Calculated properties

r²SCAN gives K2AgVS4 (Fddd, No. 70) an average electron effective mass of 4.65 m₀.